Simulation summary

According to transition-state theory on r²SCAN+rVV10, the reaction Ge-Se + HBr → Ge-Br + H-Se of one molecule with one Ge-Se bond in glassy GeSe2 (a single typical 2.36 Å bond between the attacked Ge (bound to 4 Se) and the leaving Se (bound to 2 Ge, bond angle 102°)) (remark: not checked against measurements; a learned potential made the glass; no tunnelling or back reaction) has a log10(A/s⁻¹) at 25 °C (ZPE term included in A) of 13.1, a log₁₀ k (k in s⁻¹, from the reactant complex, 400 °C) of 9.7, a common logarithm of the rate per bond in s⁻¹ at sorption equilibrium with 1 bar of gas at 400 °C of -2.7, a log10(A/s⁻¹) at 400 °C (ZPE term included in A) of 13.0, a log₁₀ k (k in s⁻¹, from the reactant complex, 900 °C) of 11.1 and a common logarithm of the rate per bond in s⁻¹ at sorption equilibrium with 1 bar of gas at 900 °C of 0.9. At the transition-state theory on r²SCAN+rVV10 level, the reaction Nb-O + H2S → Nb-SH + H-O of one molecule with one Nb-O bond in glassy Nb2O5 (one bond chosen for a low-lying TS, d(Nb–O) = 3.39 Å, ∠Nb–O–Nb = 113° and 134° from this bond, 5 O on the attacked Nb, 2 Nb on the leaving O) (remark: not checked against measurements; a learned potential made the glass; other bonds change too; rough, as the saddle's unstable mode wasn't resolved; the attacked bond doesn't fully break; a higher saddle may lie on the way; no tunnelling or back reaction) shows a log10(A/s⁻¹) at 25 °C (ZPE term included in A) of 13.7, a log10(A/s⁻¹) at 400 °C (ZPE term included in A) of 13.2 and a log10(A/s⁻¹) at 900 °C (ZPE term included in A) of 13.0. At the transition-state theory on r²SCAN+rVV10 level, the reaction Si-Si + H2S → Si-SH + H-Si of one molecule with one Si-Si bond in hydrogenated amorphous SiC with 42 atomic percent hydrogen (simulated as Si40C44H60) (at one 2.4 Å Si–Si bond selected for a low-lying TS, attacked centre linked to 3 C and 1 Si, leaving centre to 3 C and 1 Si with its back bonds at 96°, 101° and 118° to that bond) (remark: not checked against measurements; the glass is a bond-switching model; other bonds change too; no tunnelling or back reaction) shows a log10(A/s⁻¹) at 25 °C (ZPE term included in A) of 13.4, a log₁₀ k (k in s⁻¹, from the reactant complex, 400 °C) of 4.0, a common logarithm of the rate per bond in s⁻¹ at sorption equilibrium with 1 bar of gas at 400 °C of -1.6, a log10(A/s⁻¹) at 400 °C (ZPE term included in A) of 12.8, a log₁₀ k (k in s⁻¹, from the reactant complex, 900 °C) of 7.6 and a common logarithm of the rate per bond in s⁻¹ at sorption equilibrium with 1 bar of gas at 900 °C of 1.5.